At the r²SCAN0 level, Be6Cd2Zn4Te11Br (Cm, #8) (pair arrangement: intermediate) shows a calculated electronic gap between occupied and empty levels of 2.413 eV.
At the DSH level, O incorporated on the F sublattice (OF) (4-fold site) in Tl5F3Br2 (C2/m, #12) (1 out of 9) shows a calculated electronic gap between occupied and empty levels of 1.957 eV, a net μ_spin per cell of 1 μB and a maximum site-projected spin moment of 0.432 μB.
At the rVV10 level, Se incorporated on the Te sublattice (SeTe) in WMo2S5Te (P3m1, #156) (1 out of 7) shows a calculated electronic gap between occupied and empty levels of 0.032 eV.
At the PBEsol level, Hf incorporated on the Sc sublattice (HfSc) (site 3 of 3) in Sc5AlN6 (P-3m1, #164) (1 out of 20) shows a calculated electronic gap between occupied and empty levels of 0.000 eV.
At the r2SCAN level, Ru incorporated on the Pt sublattice (RuPt) (site 3 of 3) in PtS (P42/m, #84) (12.5% Ru doping) shows a calculated electronic gap between occupied and empty levels of 0.000 eV.
According to HSE06, Y3RuO6 (R-3, #148) has a calculated electronic gap between occupied and empty levels of 2.141 eV and a maximum site-projected spin moment of 1.677 μB.
According to r²SCAN+rVV10, Pb incorporated on the In sublattice (PbIn) in BaInSnH (P3m1, #156) (1 out of 9) has a calculated electronic gap between occupied and empty levels of 0.000 eV.
At the PBEsol level, Y incorporated on the Sr sublattice (YSr) in SrO2 (Cmcm, #63) (1 out of 12) shows a calculated electronic gap between occupied and empty levels of 0.851 eV.
At the r2SCAN level, a neutral Cu-on-Te antisite (next to 3 Cu and 1 In) in CuInTe2 (Pmn21) (32-atom cell) shows a calculated electronic gap between occupied and empty levels of 0.000 eV.
At the r²SCAN+D3(BJ) level, As incorporated on the Ge sublattice (AsGe) (next to 3 Ge and 1 Sn) in Sn5Ge3Si4 (P3m1, #156) (1 out of 9) shows a calculated electronic gap between occupied and empty levels of 0.000 eV.
At the HSEsol level, Ag2BiO3 (Pnn2, #34) shows a calculated electronic gap between occupied and empty levels of 1.833 eV.
According to HISS+SOC, neutral antisite Au on the As sublattice (AuAs) in Sr2Au2PAs (P-6m2, #187) (24-atom simulation cell) has a calculated electronic gap between occupied and empty levels of 0.000 eV.